First-principles data

Zn4SSe3 in P3m1 (P = 4.5 GPa) was studied in r²SCAN, where its calculated band gap equals 2.2 eV.
Ir2Si3 in P-3m1 was studied in HSE, where its calculated band gap equals 0.0 eV.